{"compound": "Al1 Au1 Sn1", "space_group": "P4/nmm", "method": "r²SCAN", "permittivity at 633 nm (ε1)": -22, "permittivity at 633 nm (ε2)": 30}
{"compound": "BaAuP", "space_group": "Cmcm", "method": "r²SCAN+rVV10", "nearest neighbours (Au–P) [Å]": 2.39, "nearest neighbours (Ba–P) [Å]": 3.25}